Computed values

formula  space group  method  calculated smallest direct gap [eV]
BaCa3S4  P4/mmm  MS0  2.855
Cu4P3Te4  P-1  DFT-HSE06  1.365